{"compound": "As1 Ba1 Cd1 F1", "space_group": "P4/nmm", "method": "GW (G₀W₀@r2SCAN)", "calculated band gap [eV]": 1.8}
{"compound": "Cl3 Si1", "space_group": "R-3", "method": "TASK", "remark": "doubtful", "hole effective mass (harmonic mean over directions) [mₑ]": 2.684}